Calculations on TaHfSi (space group P-62m) with LDA (remark: doubtful: it includes the strain energy of another functional's geometry) yield an enthalpy of formation of -0.63 eV atom⁻¹.
With r2SCAN+rVV10, we obtain for NiCs2IClBr2 (space group Pm) an enthalpy of formation of -1.50 eV atom⁻¹.
With r²SCAN, we obtain for GaLuO3 (space group Pm-3m) an enthalpy of formation of -2.63 eV atom⁻¹.
Calculations on Sc2GeSe4 (space group P-1) with PBEsol yield an enthalpy of formation of -1.25 eV atom⁻¹.
Calculations on V4S6TeSe (space group P1) with rev-vdW-DF2 yield an enthalpy of formation of -0.91 eV atom⁻¹.
With r²SCAN, we obtain for CdMg5S2Se4 (space group P1) an enthalpy of formation of -1.40 eV atom⁻¹.
Calculations on Sr2Cu2TiSe5 (space group C2/m) with PBEsol yield an enthalpy of formation of -1.17 eV atom⁻¹.
Calculations on RuFe2Cr (space group P4mm) with PET-OMat-S (machine-learned potential) (remark: not the ground state) yield an enthalpy of formation of 0.09 eV atom⁻¹.
With PBEsol, we obtain for NiGe2SeTe2 (space group I4/mmm) (remark: not the ground state; doubtful) an enthalpy of formation of 0.01 eV atom⁻¹.
With LDA, we obtain for In2Mg2S3Te2 (space group P-3m1) an enthalpy of formation of -0.89 eV atom⁻¹.
Calculations on Cd3BeS4 (space group I-42m) with PBEsol yield an enthalpy of formation of -0.73 eV atom⁻¹.
Calculations on AuNaKFrTe2 (space group P3m1) with r²SCAN yield an enthalpy of formation of -0.91 eV atom⁻¹.
With r²SCAN, we obtain for Pd4In3Sn3 (space group P-1) an enthalpy of formation of -0.42 eV atom⁻¹.
Calculations on Ba2Pd3SiZn4 (space group C222) with LDA (remark: doubtful: it includes the strain energy of another functional's geometry) yield an enthalpy of formation of -0.39 eV atom⁻¹.
Calculations on Na2PdBr6 (space group R-3) with LDA yield an enthalpy of formation of -1.14 eV atom⁻¹.
Calculations on HfWS4 (space group Cmm2) with optB88-vdW yield an enthalpy of formation of -1.26 eV atom⁻¹.
Calculations on Hf3Te2Se (space group C2/m) with BEEF-vdW yield an enthalpy of formation of -0.75 eV atom⁻¹.
With r2SCAN+rVV10, we obtain for ZrVSnS6 (space group P3m1) an enthalpy of formation of -1.12 eV atom⁻¹.
With r²SCAN, we obtain for RuTiSr8O12 (space group R-3) an enthalpy of formation of -2.91 eV atom⁻¹.
Calculations on BiPd6Ta (space group P4/mmm) with rSCAN (remark: doubtful: it includes the strain energy of another functional's geometry) yield an enthalpy of formation of -0.35 eV atom⁻¹.
With MS-PBEl, we obtain for Na2ZnSnSe4 (space group I-42m) an enthalpy of formation of -0.74 eV atom⁻¹.
With SG4, we obtain for Cu2TiScSi2 (space group P21/m) (remark: doubtful: it includes the strain energy of another functional's geometry) an enthalpy of formation of -0.67 eV atom⁻¹.
Calculations on Al2CoRu (space group P4/mmm) with SevenNet-l3i5 (machine-learned potential) yield an enthalpy of formation of -0.67 eV atom⁻¹.
With HSE06, we obtain for AlCu2Sr2 (space group R-3m) (remark: doubtful: it includes the strain energy of another functional's geometry) an enthalpy of formation of -0.17 eV atom⁻¹.